Calculations on C9H7N7 (space group Pc, No. 7) with DFT-HSE06 yield a calculated smallest direct gap of 4.40 eV and a calculated energy gap including spin-orbit interaction of 4.29 eV.